DFT results

When a H interstitial defect in Bi2Ca4Se (Cc, #9) is calculated with a hydrogen-like model (on r2SCAN+rVV10's band mass), the acceptor level of interstitial hydrogen above the valence-band maximum is 0.01 eV and the energy separation between the deepest defect level and the nearest band edge is 0.01 eV.